DFT results

formula & symmetry & functional & result \\
\hline
Na2SrCoO4 & I-4 & r²SCAN+U shifted to the HSE06 gap & long-wavelength refractive index 2.01; ε$_{inf}$ 4.04; refractive index at 589 nm 2.15; Δn (long-wavelength limit) 0.444; optical anisotropy Δn (589 nm) 0.579; E$_{onset}$ (direct absorption, α = 1/μm) 2.75 eV \\
C$_6$H$_{10}$CoN$_2$O$_8$ & C2/c, no. 15 & r²SCAN+U+rVV10 & Co quadrupolar coupling constant C$_Q$ (absolute value) 151 MHz; highest ν$_{NQR}$(Co) 32.3 MHz \\